Computed values

[HSE06 (relaxed in HSE06)] a-InGaZnO₄ (cooled at 270 K/ps) with interstitial O, at a site where it sits at charge 0 as a peroxide ion, one O bonded to In at 2.15 and 2.21 Å and Zn at 2.36 Å, the other O to Zn at 1.99 and 2.12 Å (remark: a learned potential made the glass; not checked against measurements, and a related check on crystals missed; one site in one model; a lower form of another sort isn't counted): (0/-1) CTL below the CBM = 0.43 eV, (-1/-2) CTL below the CBM = 1.41 eV, (0/-1) CTL above the VBM = 2.11 eV, (-1/-2) CTL above the VBM = 1.14 eV
[HSE06 (relaxed in HSE06)] oxygen interstitial defect in a-Ga-Zn-O, Ga/Zn = 1/1, site-averaged (remark: a learned potential made the glass; not checked against measurements, and a related check on crystals missed): (0/-1) CTL below the CBM = 1.15 eV, (-1/-2) CTL below the CBM = 1.77 eV, (0/-2) CTL above the VBM = 1.50 eV, (0/-1) CTL above the VBM = 1.81 eV, (-1/-2) CTL above the VBM = 1.19 eV